{"compound": "β-Si3N4(0001) with 6.0 NH2 and 6.0 NH per nm²", "system": "band of the N-H stretch of weakly hydrogen-bonded NH bonded to two Si (2 modes per cell) at the reacting site before the step N-H* + Si(nPr)Cl3 → N-Si(nPr)Cl2* + HCl, 1.5 nm² cell", "method": "DFT-PBEsol", "remark": "such values missed their lab check in r2SCAN+rVV10", "harmonic wavenumber (intensity-weighted mean) [cm-1]": 3162}
{"compound": "α-cristobalite SiO2(101) with 4.9 single silanols per nm²", "system": "band of the Si-O stretch of O bonded to Hf and Si (mixed with the Hf-O stretch of O bonded to Hf and Si; one mode per cell) at the reacting site after the step Hf-O-H* + HfCl4 → Hf-O-HfCl3* + HCl (earlier: HfCl4 binds at O-H and loses Cl as HCl, then H2O replaces the grafted group's Cl with OH, releasing HCl (three times)), 1.6 nm² cell", "method": "DFT-PBEsol", "remark": "such values missed their lab check in r2SCAN+rVV10; the product may have lower forms", "harmonic wavenumber [cm-1]": 1013}
{"compound": "hydroxylated α-Al2O3(0001), with 15.3 bridging OH per nm²", "system": "band of the O-H stretch of hydrogen-bonded OH bonded to two Al (the 3rd highest in wavenumber of 3 such; one mode per cell) at the reacting site after the step O-H* + SiMe3Cl → O-SiMe3* + HCl, 1.4 nm² cell", "method": "rev-vdW-DF2", "remark": "such values missed their lab check in r2SCAN+rVV10; the product may have lower forms", "harmonic wavenumber [cm-1]": 3564}
{"compound": "Si(001)-2x1 with a chemisorbed H layer", "system": "band of the Ge-H stretch of GeH2 bonded to two Si (4 modes per cell) at the reacting site before the step H* + H* → H2(g) (with one atom from each of two neighbouring top atoms that aren't dimerised (GeH-H and GeH-H); each site atom also has an outer H), 2.4 nm² cell", "method": "r2SCAN+rVV10", "harmonic wavenumber (intensity-weighted mean) [cm-1]": 2095, "anharmonic wavenumber (Morse estimate) [cm-1]": 2016, "harmonic wavenumber with D in place of H [cm-1]": 1491}
{"compound": "monoclinic zirconium dioxide", "system": "defect pair of titanium incorporated on the zirconium sublattice and carbon incorporated on the oxygen sublattice (TiZr–CO), charge +2, at a 3-fold site of O, C1 symmetry, local vibrational mode: the only one", "method": "HSE06 at r2SCAN's lattice", "remark": "its lab check passed, but had no case like this", "harmonic wavenumber [cm-1]": 955}
{"compound": "Ge(100)-(2×1), with one OH and one H on each dimer, and every OH on the same side of the row", "system": "band of the bend of GeH bonded to three Ge (6 modes per cell) at the reacting site after the step O-H* + HfCl4 → O-HfCl3* + HCl, 1.3 nm² cell", "method": "r2SCAN+rVV10", "remark": "the product may have lower forms", "harmonic wavenumber (intensity-weighted mean) [cm-1]": 548, "harmonic wavenumber with D in place of H [cm-1]": 391}
{"compound": "sinoite (disilicon dinitride oxide)", "system": "defect pair of a vacancy on the nitrogen sublattice and boron incorporated on the silicon sublattice (VN–BSi), charge 0, C1 symmetry, local vibrational mode: the highest of 2, mainly a stretch of O-B", "method": "PBEsol at r2SCAN's lattice", "remark": "its lab check passed, but had no case like this; may lie within the host's longitudinal optical band", "harmonic wavenumber [cm-1]": 1239}
{"compound": "hydroxylated m-HfO2(-111) surface (OH coverage: 2.3 nm⁻² terminal, 2.3 nm⁻² bridging)", "system": "band of the O-H stretch of OH bonded to Hf and Zn (one mode per cell) at the reacting site after the step O-H* + ZnEt2 → O-ZnEt* + C2H6, 1.3 nm² cell", "method": "DFT-PBEsol", "remark": "such values missed their lab check in r2SCAN+rVV10; the product may have lower forms", "harmonic wavenumber [cm-1]": 3644}
{"compound": "TiN(111), with a full layer of NH in the places of the next N", "system": "band of the bend of NH bonded to three Ti (mixed with the skeletal bend at NH bonded to three Ti; the 3rd highest in wavenumber of 3 such; 17 modes per cell), 0.9 nm² cell", "method": "DFT-PBEsol", "remark": "such values missed their lab check in r2SCAN+rVV10; an idealized termination", "harmonic wavenumber (intensity-weighted mean) [cm-1]": 478}
{"compound": "4H-silicon carbide", "space_group": "P6_3mc", "system": "defect pair of a fluorine interstitial and aluminum incorporated on the silicon sublattice (F_i–Al_Si), 4H polytype, charge 0, Cs symmetry, local vibrational mode: the 2nd highest of 4, mostly of atoms other than the defect's F and Al, in a phonon gap", "method": "DFT-r2SCAN", "remark": "its lab check passed, but had no case like this", "harmonic wavenumber [cm-1]": 706, "harmonic wavenumber (¹³C in place of ¹²C at a C 2.36 Å from the defect's Al) [cm-1]": 691}
{"compound": "pristine Cu(111) slab", "system": "band of the bend of CH bonded to two C (the 3rd highest in wavenumber of 8 such; 2 modes per cell) at the reacting site after the step aniline → NHPh* + H* (aniline dissociates at a bond to H), 0.9 nm² cell", "method": "r2SCAN+rVV10", "remark": "such values missed their lab check in r2SCAN+rVV10; the product may have lower forms", "harmonic wavenumber (intensity-weighted mean) [cm-1]": 1174, "harmonic wavenumber with D in place of H [cm-1]": 863}
{"compound": "wurtzite aluminum nitride", "system": "defect pair of a hydrogen interstitial and a vacancy on the aluminum sublattice (H_i–V_Al), charge 0, Cs symmetry, local vibrational mode: the highest of 3, mainly a stretch of N-H", "method": "RPBE at r2SCAN's lattice", "remark": "the ground state's spin is unsure", "harmonic wavenumber [cm-1]": 3306}
{"compound": "magnesia (MgO)", "space_group": "Fm-3m", "system": "defect pair of a hydrogen interstitial and boron incorporated on the magnesium sublattice (H_i–B_Mg), charge 0, C3v symmetry, local vibrational mode: the 3rd highest of 4", "method": "RPBE at r2SCAN's lattice", "remark": "its lab check passed, but had no case like this", "harmonic wavenumber [cm-1]": 850}